Simulation summary

Cs2AgScF6 in Fm-3m, #225 / r²SCAN shifted to the HSE06 gap / static refractive index n(0): 1.57 / high-frequency dielectric constant: 2.45 / refractive index n (λ = 589 nm): 1.58 / Abbe number: 73 / absorption threshold for vertical transitions at α = 1 μm⁻¹: 6.36 eV / computed offset of the absorption onset above the band gap: 0.64 eV
Cu3Zn2Ga in Cmmm / r²SCAN / elastic constant C11: 228 GPa / elastic constant C12: 43.2 GPa / elastic constant C13: 131 GPa / elastic constant C22: 227 GPa / elastic constant C23: 130 GPa / elastic constant C33: 135 GPa
6H-perovskite Ba3MgIr2O9 / r²SCAN / elastic constant C11: 208 GPa / elastic constant C12: 76.8 GPa / elastic constant C13: 69.9 GPa / elastic constant C33: 246 GPa / elastic constant C44: 44.4 GPa
CaSc3Al8 in P3m1 / r²SCAN / Re(ε) at 633 nm: -0.79 / dielectric loss factor ε″ at 633 nm wavelength: 25
anti-CdCl2-type Cs2O in R-3m, #166 / r²SCAN+rVV10 shifted to the HSE06 gap / computed offset of the absorption onset above the band gap: 0.68 eV / absorption threshold for vertical transitions at α = 10 μm⁻¹: 3.54 eV / direct optical absorption coefficient α at λ = 589 nm: 0.00 per μm / theoretical maximum power conversion efficiency of a 0.5 μm thick solar cell from direct absorption: 3.8 %
MgZnSeS in P3m1 / r²SCAN / ⟨q_Bader⟩(Mg): 1.67 e / ⟨q_Bader⟩(Zn): 0.87 e / ⟨q_Bader⟩(Se): -1.05 e / ⟨q_Bader⟩(S): -1.50 e
InF3 in Pnma, #62 / r²SCAN shifted to the HSE06 gap / static refractive index n(0): 1.45 / high-frequency dielectric constant: 2.10 / refractive index n (λ = 589 nm): 1.46 / birefringence Δn at long wavelengths: 0.001 / birefringence (λ = 589 nm): 0.001 / Abbe number: 72; vs experiment: InF3 (R-3c): refractive index 1.453 (at 589 nm, only one index listed)
C12H12CdCl2N2 in C2/c, #15 / r²SCAN+rVV10 / elastic constant C46: 0.9 GPa
Sr2Au3Ga4Ge in P-4m2 / r²SCAN / nearest-neighbour bond length d(Au–Ga): 2.56 angstrom / nearest-neighbour bond length d(Ga–Ge): 2.65 angstrom / nearest-neighbour bond length d(Sr–Ga): 3.40 angstrom
Ni9Sb2As in P4/mmm, #123, 121Sb Mössbauer spectrum / r²SCAN / isomeric shift of Sb referred to InSb: 3.02 mm/s / e²qQ for Sb: -0.25 mm/s / EFG tensor eigenvalue V_zz for Sb: 0.57 ×10²¹ V/m² / Sb quadrupolar asymmetry parameter η_Q: 0.00
LiUSb2S6 in P21/c / r²SCAN+rVV10 / nearest-neighbour bond length d(Sb–S): 2.53 angstrom / nearest-neighbour bond length d(Li–S): 2.58 angstrom / nearest-neighbour bond length d(U–S): 2.59 angstrom
Mn3Cr3Se8 in R-3m, #166 / r²SCAN / ⟨q_Bader⟩(Mn): 1.17 e / ⟨q_Bader⟩(Cr): 1.28 e / ⟨q_Bader⟩(Se): -0.92 e
TmFe6Sn6 in P6/mmm, #191 / r²SCAN / imaginary part of the interband dielectric function at 0.5 eV: 42 / imaginary part of the interband dielectric function at 0.75 eV: 46 / imaginary part of the interband dielectric function at 1 eV: 34 / imaginary part of the interband dielectric function at 1.25 eV: 30 / imaginary part of the interband dielectric function at 1.5 eV: 26 / imaginary part of the interband dielectric function at 2 eV: 23
La4NiBi2 in I4/mmm / r²SCAN+rVV10 / imaginary part of the interband dielectric function at 0.5 eV: 50 / imaginary part of the interband dielectric function at 0.75 eV: 28 / imaginary part of the interband dielectric function at 1 eV: 22 / imaginary part of the interband dielectric function at 1.25 eV: 13 / imaginary part of the interband dielectric function at 1.5 eV: 9.1 / imaginary part of the interband dielectric function at 2 eV: 13
ordered Ta0.5Nb0.5Se2 in P-6m2, #187 / r²SCAN+rVV10 / EFG tensor eigenvalue V_zz for Ta: -17.9 ×10²¹ V/m² / Ta quadrupolar asymmetry parameter η_Q: 0.00 / size of the Ta NMR quadrupolar coupling C_Q: 1370 MHz / frequency of the uppermost Ta NQR line: 294 MHz / EFG tensor eigenvalue V_zz for Nb: -7.95 ×10²¹ V/m² / Nb quadrupolar asymmetry parameter η_Q: 0.00
KBiHgBr6 in P312, #149 / r²SCAN+rVV10 / electron effective mass: 0.71 m_e